First-principles data

crystal & system & theory & remark & quadrupole coupling C_Q of ²H [MHz] & field-gradient asymmetry η \\
\hline
amorphous Ga-Zn oxide (Ga:Zn = 1:2) & H atom (neighbours Zn at 1.53 Å (which has 2 O); nearest O at 2.73 and 3.01 Å) at an O vacancy with one H 2.4 Å away (charge -1; as H on metal; the missing O was bonded to 1 Ga and 3 Zn; the metals nearest to the vacant site are Zn at 1.6 Å, Ga at 1.8 Å, Zn at 2.0 Å, Zn at 2.5 Å and Zn at 3.5 Å) & HSE06 on r2SCAN geometries & such values missed their lab check, which had only other elements; a learned potential made the glass; metals trap two of the electrons, and in HSE06 such forms are almost never as stable as charge +1 & 0.077 & 0.03 \\